First-principles data

Crystal  Symmetry  Method  Result
Mg8PtBi2  C2/m  r²SCAN  ⟨q_Bader⟩(Mg) 1.17 e; ⟨q_Bader⟩(Pt) -4.57 e; ⟨q_Bader⟩(Bi) -2.38 e
Y2Ir12Si7  P-3  r²SCAN  ⟨q_Bader⟩(Y) 1.84 e; ⟨q_Bader⟩(Ir) -1.13 e; ⟨q_Bader⟩(Si) 1.41 e
Ca2LaMg2  Cmcm  r²SCAN  ⟨q_Bader⟩(Ca) 1.06 e; ⟨q_Bader⟩(La) 0.08 e; ⟨q_Bader⟩(Mg) -1.10 e
Pd7Ga3  C2/m  r²SCAN  ⟨q_Bader⟩(Pd) -0.29 e; ⟨q_Bader⟩(Ga) 0.68 e
TaRhPd6  I4/mmm  r²SCAN  ⟨q_Bader⟩(Ta) 1.68 e; ⟨q_Bader⟩(Rh) -0.40 e; ⟨q_Bader⟩(Pd) -0.21 e
Ca4In3Ge  P4/mmm  r²SCAN  ⟨q_Bader⟩(Ca) 1.31 e; ⟨q_Bader⟩(In) -1.24 e; ⟨q_Bader⟩(Ge) -1.54 e
La2FeSn4  Amm2  r²SCAN  ⟨q_Bader⟩(La) 1.43 e; ⟨q_Bader⟩(Fe) -0.15 e; ⟨q_Bader⟩(Sn) -0.68 e
Mo2IrB2  Pnnm  r²SCAN  ⟨q_Bader⟩(Mo) 0.94 e; ⟨q_Bader⟩(Ir) -0.83 e; ⟨q_Bader⟩(B) -0.52 e
Sc6TaO12  R-3  r²SCAN  ⟨q_Bader⟩(Sc) 2.12 e; ⟨q_Bader⟩(Ta) 3.04 e; ⟨q_Bader⟩(O) -1.31 e
Ag3AsSe4  Pmn21  r2SCAN+rVV10  ⟨q_Bader⟩(Ag) 0.33 e; ⟨q_Bader⟩(As) 0.64 e; ⟨q_Bader⟩(Se) -0.41 e
AgGa6Sn  P-1  r²SCAN  ⟨q_Bader⟩(Ag) -0.27 e; ⟨q_Bader⟩(Ga) 0.03 e; ⟨q_Bader⟩(Sn) 0.07 e
BaBiInBr6  P-31c  r2SCAN+rVV10  ⟨q_Bader⟩(Ba) 1.58 e; ⟨q_Bader⟩(Bi) 1.52 e; ⟨q_Bader⟩(In) 0.78 e; ⟨q_Bader⟩(Br) -0.65 e
Ca3Fe2N4  Imm2  r²SCAN  ⟨q_Bader⟩(Ca) 1.49 e; ⟨q_Bader⟩(Fe) 0.81 e; ⟨q_Bader⟩(N) -1.52 e
CaMg12  I4/mmm  r²SCAN  ⟨q_Bader⟩(Ca) 1.33 e; ⟨q_Bader⟩(Mg) 0.54 e
LaAgHg  P-6m2  r²SCAN  ⟨q_Bader⟩(La) 1.45 e; ⟨q_Bader⟩(Ag) -0.60 e; ⟨q_Bader⟩(Hg) -0.86 e
Ba2Pt4InSn3  P-4m2  r²SCAN  ⟨q_Bader⟩(Ba) 1.32 e; ⟨q_Bader⟩(Pt) -1.19 e; ⟨q_Bader⟩(In) 0.55 e; ⟨q_Bader⟩(Sn) 0.52 e
BaCo2Ga2  Fddd  r²SCAN  ⟨q_Bader⟩(Ba) 1.25 e; ⟨q_Bader⟩(Co) -0.37 e; ⟨q_Bader⟩(Ga) -0.25 e
CsLiBa2I6  R3  r2SCAN+rVV10  ⟨q_Bader⟩(Cs) 0.82 e; ⟨q_Bader⟩(Li) 0.92 e; ⟨q_Bader⟩(Ba) 1.51 e; ⟨q_Bader⟩(I) -0.79 e
YNi2Ge3  I4/mmm  r²SCAN  ⟨q_Bader⟩(Y) 1.73 e; ⟨q_Bader⟩(Ni) -0.49 e; ⟨q_Bader⟩(Ge) -0.25 e
ScCo4Ge6  I-42m  r²SCAN  ⟨q_Bader⟩(Sc) 1.63 e; ⟨q_Bader⟩(Co) -0.39 e; ⟨q_Bader⟩(Ge) -0.01 e
LaPd2Sn3  Pbcm  r²SCAN  ⟨q_Bader⟩(La) 1.54 e; ⟨q_Bader⟩(Pd) -0.90 e; ⟨q_Bader⟩(Sn) 0.09 e
ScAg2Zn9  R-3m  r²SCAN  ⟨q_Bader⟩(Sc) 1.54 e; ⟨q_Bader⟩(Ag) -0.17 e; ⟨q_Bader⟩(Zn) -0.13 e
AlPaVO6  P312  r²SCAN  ⟨q_Bader⟩(Al) 2.59 e; ⟨q_Bader⟩(Pa) 3.08 e; ⟨q_Bader⟩(V) 2.21 e; ⟨q_Bader⟩(O) -1.31 e
TlMn2Cl5  Cmcm  r2SCAN+U+rVV10  ⟨q_Bader⟩(Tl) 0.77 e; ⟨q_Bader⟩(Mn) 1.46 e; ⟨q_Bader⟩(Cl) -0.74 e